crystal & space group & system & method & volume per atom [Å³/atom] \\
\hline
CdHgBe3Se5 & Imm2 & -2.4% uniaxial strain along [100] & MACE-MPA-0+D3(BJ) (machine-learned potential) & 20.8 \\